r²SCAN with HSE06's shift gives amorphous Sb41Te59 (remark: a learned potential made the glass; this method failed a lab check: Tauc gap, between like materials) a calculated E$_{Tauc}$ of 0.662 eV. r²SCAN with HSE06's shift gives melt-quenched amorphous Si$_{20.5}$Al$_{11.5}$B$_{3.9}$O$_{64.1}$ (remark: a learned potential made the glass) a calculated E$_{Tauc}$ of 6.749 eV and a refractive index at a wavelength of 633 nm of 1.501. r²SCAN with HSE06's shift predicts that amorphous Si82P13Al5 oxide (remark: a learned potential made the glass) has a calculated E$_{Tauc}$ of 7.476 eV and a refractive index at a wavelength of 633 nm of 1.474. r²SCAN with HSE06's shift gives melt-quenched amorphous antimony-tellurium-selenium (34 at.% Sb, 39 at.% Te and 27 at.% Se) (remark: a learned potential made the glass; this method failed a lab check: Tauc gap, between like materials) a calculated E$_{Tauc}$ of 0.853 eV. r²SCAN with HSE06's shift gives amorphous Si26Ge25Te25Se24 (remark: a learned potential made the glass; this method failed a lab check: Tauc gap, between like materials) a calculated E$_{Tauc}$ of 1.078 eV. r²SCAN with HSE06's shift gives melt-quenched amorphous germanium-antimony-tellurium-selenium (47 at.% Ge, 9 at.% Sb, 15 at.% Te and 29 at.% Se) (remark: a learned potential made the glass; this method failed a lab check: Tauc gap, between like materials) a calculated E$_{Tauc}$ of 0.567 eV. r²SCAN with HSE06's shift predicts that melt-quenched amorphous (Si$_{0.74}$Ti$_{0.21}$Ge$_{0.05}$)O$_{2}$ (remark: a learned potential made the glass) has a calculated E$_{Tauc}$ of 4.993 eV and a refractive index at a wavelength of 633 nm of 1.612. r²SCAN with HSE06's shift gives melt-quenched amorphous B$_{12}$Al$_{8.8}$P$_{8.8}$Si$_{5.7}$O$_{64.7}$ (remark: a learned potential made the glass) a calculated E$_{Tauc}$ of 7.524 eV and a refractive index at a wavelength of 633 nm of 1.482. r²SCAN with HSE06's shift predicts that melt-quenched amorphous Hf$_{24.6}$Al$_{10.5}$O$_{64.9}$ (remark: a learned potential made the glass) has a calculated E$_{Tauc}$ of 5.567 eV and a refractive index at a wavelength of 633 nm of 2.006. r²SCAN with HSE06's shift predicts that melt-quenched amorphous gallium-germanium-arsenic-tellurium (10 at.% Ga, 12 at.% Ge, 13 at.% As and 65 at.% Te) (remark: a learned potential made the glass; this method failed a lab check: Tauc gap, between like materials) has a calculated E$_{Tauc}$ of 0.592 eV. r²SCAN with HSE06's shift predicts that amorphous Al46Hf19La18Zr17 oxide (remark: a learned potential made the glass) has a calculated E$_{Tauc}$ of 5.622 eV and a refractive index at a wavelength of 633 nm of 1.933. r²SCAN with HSE06's shift gives melt-quenched amorphous Si$_{35.6}$B$_{6.3}$O$_{13.4}$N$_{44.8}$ (remark: a learned potential made the glass) a calculated E$_{Tauc}$ of 4.631 eV and a refractive index at a wavelength of 633 nm of 1.918.